DFT results

scalar-relativistic ωB97M-V gives an isolated pair of neutral F and Cs atoms (lowest electronic state found, head-on collision, by centre-of-mass energy) (remark: not checked against measurements) a minimum internuclear distance at a collision energy of 1 eV of 1.587 Å, a minimum internuclear distance at a collision energy of 3 eV of 1.522 Å, a minimum internuclear distance at a collision energy of 10 eV of 1.374 Å, a minimum internuclear distance at a collision energy of 30 eV of 1.181 Å, a minimum internuclear distance at a collision energy of 100 eV of 0.950 Å and a minimum internuclear distance at a collision energy of 300 eV of 0.727 Å.

scalar-relativistic ωB97M-V gives an isolated pair of neutral S and V atoms (lowest electronic state found, head-on collision, by centre-of-mass energy) (remark: not checked against measurements) a minimum internuclear distance at a collision energy of 1 eV of 1.570 Å, a minimum internuclear distance at a collision energy of 3 eV of 1.509 Å, a minimum internuclear distance at a collision energy of 10 eV of 1.371 Å, a minimum internuclear distance at a collision energy of 30 eV of 1.173 Å, a minimum internuclear distance at a collision energy of 100 eV of 0.915 Å and a minimum internuclear distance at a collision energy of 300 eV of 0.697 Å.

scalar-relativistic LDA gives an isolated pair of neutral K and Au atoms (lowest electronic state found, head-on collision, by centre-of-mass energy) (remark: not checked against measurements) a minimum internuclear distance at a collision energy of 1000 eV of 0.625 Å and a minimum internuclear distance at a collision energy of 3000 eV of 0.441 Å.

scalar-relativistic LDA predicts that the Y + Au system (two neutral atoms in free space) (head-on impact, CM-frame energies, lowest electronic state obtained) (remark: not checked against measurements) has a minimum internuclear distance at a collision energy of 1000 eV of 0.721 Å and a minimum internuclear distance at a collision energy of 3000 eV of 0.526 Å.

scalar-relativistic CCSD(T) predicts that the Pd + Re system (two neutral atoms in free space) (head-on impact, CM-frame energies, lowest electronic state obtained) (remark: not checked against measurements; lacks spin-orbit coupling, which matters here) has a minimum internuclear distance at a collision energy of 30 eV of 1.433 Å and a minimum internuclear distance at a collision energy of 100 eV of 1.185 Å.

scalar-relativistic MP2 gives the Cs + Ta system (two neutral atoms in free space) (head-on impact, CM-frame energies, lowest electronic state obtained) (remark: not checked against measurements) a minimum internuclear distance at a collision energy of 300 eV of 1.014 Å.

scalar-relativistic ωB97M-V predicts that an isolated pair of neutral I and Tl atoms (lowest electronic state found, head-on collision, by centre-of-mass energy) (remark: not checked against measurements; lacks spin-orbit coupling, which matters here) has a minimum internuclear distance at a collision energy of 1 eV of 2.109 Å, a minimum internuclear distance at a collision energy of 3 eV of 2.022 Å, a minimum internuclear distance at a collision energy of 10 eV of 1.837 Å, a minimum internuclear distance at a collision energy of 30 eV of 1.596 Å and a minimum internuclear distance at a collision energy of 100 eV of 1.304 Å.

scalar-relativistic MP2 predicts that the Sb + Lu system (two neutral atoms in free space) (head-on impact, CM-frame energies, lowest electronic state obtained) (remark: not checked against measurements) has a minimum internuclear distance at a collision energy of 1 eV of 2.055 Å, a minimum internuclear distance at a collision energy of 3 eV of 1.962 Å, a minimum internuclear distance at a collision energy of 10 eV of 1.772 Å, a minimum internuclear distance at a collision energy of 30 eV of 1.529 Å and a minimum internuclear distance at a collision energy of 100 eV of 1.242 Å.